crystal, system, functional, remark, adsorption energy (negative if bound) [eV]
tBuNHNH2 adsorbed on α-cristobalite SiO2(101) with 4.9 single silanols per nm², "coverage 0.61 per nm², intact", HSE06-D3//r2SCAN+rVV10, the same calculation in r2SCAN+rVV10 missed its lab check, -1.03
"SiH3Cl adsorbed on silicon (100)-(2×1) with one OH and one H on every dimer, the OH groups lined up on the same side of the row", "not dissociated, surface concentration 0.85E14 cm-2", r2SCAN+rVV10, not checked against measurements, -0.40
H2S adsorbed on amorphous Al2O3 with 7.2 OH per nm², "coverage 0.90 per nm², intact", ωB97M-V//r2SCAN+rVV10, "not checked against measurements; one small patch, and a learned potential made the glass; the surface is metastable, as it has a lower form", -0.53